[DFT (PBEsol)] N diffusion along the coincidence interface of Cu(111) with Ta-terminated trigonal Ta2N(0001), 13:9 lattice match, 13.9° rotation, strains of -1.2% and -1.2% in Ta2N (remark: the same calculation in r2SCAN missed its lab check; an idealized interface): ΔE_sub of N relative to the most stable N state there = 0.39 eV